DFT results

compound; space group; case; theory; remark; E_surf [J m⁻²]
Nb₂Sb₂₄O₄₁; P222; (011) surface; r²SCAN; perhaps lowered by a distortion; 0.37
NaBaNb₂O₆; P4/mmm; (102) surface; r²SCAN; -; 1.15
Sr₂TmBiO₆; P2₁/c; (010) surface; r²SCAN; -; 1.29
A15 Nb3Ge; Pm-3n; (310) surface; r²SCAN; -; 2.16
Pb₆Se₅; C2/m; (101̄) surface; r2SCAN+rVV10; -; 0.28
LaCu₃Al₂; Cmmm; (201) surface; r²SCAN; -; 1.37
EuGd₂Te₄; P2/m; (101̄) surface; r²SCAN; -; 0.40
Ba₃Se₂S; P3̄m1; (011̄3) surface; r2SCAN+rVV10; -; 0.60
Ba₃MgSi₈; R32; (213̄1) surface; r²SCAN; -; 0.63
Y3Cu2Al7; R-3m; (02-21) surface; r²SCAN; -; 1.38
RbIr₄Sb₁₂; Im3̄; (310) surface; r²SCAN; -; 0.87
In3GaSb4; P-43m; (310) surface; r2SCAN+rVV10; -; 0.51
CaPd₂O₄; I4₁/a; (110) surface; r²SCAN; -; 1.21
Mn₃Co₃Ga₂; Pmmm; (010) surface; r²SCAN; -; 1.95
RbW₂O₆; R3m; (202̄5) surface; r²SCAN; perhaps lowered by a distortion; 0.66
V₃C; P6₃22; (101̄0) surface; r²SCAN; -; 2.98
Ca₃PbSe₄; Pmmm; (001) surface; r2SCAN+rVV10; -; 0.63
Li₂SrBr₄; C2/m; (201) surface; r2SCAN+rVV10; -; 0.25
TmPdZn; P6̄2m; (112̄0) surface; r²SCAN; -; 1.34
Sc₃Ti₂N₄; C2/m; (312̄) surface; r²SCAN; -; 1.47
Sr₇In₃N₂; Cmmm; (010) surface; PBEsol; -; 0.63
β-Mn-type W₃Al₂C; -; (211) surface; r²SCAN; -; 2.33
Sr₇Pb₃N₂; Pmna; (120) surface; r²SCAN; -; 0.72
AgCd₂AlTe₄; I4̄; (100) surface; r2SCAN+rVV10; -; 0.56